Simulation summary

(101)-oriented α-cristobalite SiO2 with a single-silanol surface concentration of 4.9 × 10¹⁴ cm⁻², Nb atom (bonded to 5 O, and to O of the surface) of intact adsorbed Nb(OEt)5, areal coverage of 0.61 per square nanometer
functional: r2SCAN ΔSCF on r2SCAN+rVV10 geometries
remark: not checked against measurements; less sure for a transition metal in a compound
core-level Nb 3d5/2 binding-energy shift (relative to Nb bonded to 5 O in gaseous Nb(OEt)5): 0.08 eV
initial-state part of the Nb 3d5/2 shift (relative to Nb bonded to 5 O in gaseous Nb(OEt)5): 0.69 eV
final-state (screening) part of the Nb 3d5/2 shift (relative to Nb bonded to 5 O in gaseous Nb(OEt)5): -0.61 eV

gaseous niobium pentafluoride (NbF5), Nb atom (bonded to 5 F), isolated molecule
functional: RPBE ΔSCF on r2SCAN+rVV10 geometries
remark: its lab check passed, but lacked some of these elements; less sure for a transition metal in a compound
shift in Nb 3d5/2 core ionisation energy relative to niobium attached to 5 Cl in NbCl5 gas: 2.32 eV

gaseous pentakis(dimethylamido)niobium (Nb(NMe2)5), Nb atom (bonded to 5 N), isolated gas-phase molecule
functional: PBEsol ΔSCF on r2SCAN+rVV10 geometries
remark: its lab check passed, but lacked some of these elements; less sure for a transition metal in a compound
shift in Nb 3d5/2 core ionisation energy relative to niobium attached to 5 Cl in NbCl5 gas: -4.41 eV

gaseous (tert-butylimido)tris(diethylamido)niobium (Nb(NtBu)(NEt2)3), Nb atom (bonded to 4 N), isolated gas-phase molecule
functional: RPBE ΔSCF on r2SCAN+rVV10 geometries
remark: its lab check passed, but lacked some of these elements; less sure for a transition metal in a compound
shift in Nb 3d5/2 core ionisation energy relative to niobium attached to 5 Cl in NbCl5 gas: -4.78 eV

clean (0001)-oriented α-Al2O3 surface, Nb atom (in Cl4Nb; bonded to 4 Cl, and to 3 O of the surface) of reacted NbCl5 (split into Cl4Nb (on Al and O) and Cl (on Al)), areal coverage of 0.73 per square nanometer
functional: HSE06 ΔSCF on r2SCAN+rVV10 geometries
remark: not checked against measurements; other products may be lower; less sure, as electrons probably drifted into a level that the hole pulls down; less sure for a transition metal in a compound
shift in Nb 3d5/2 core ionisation energy relative to niobium attached to 5 Cl in NbCl5 gas: -1.77 eV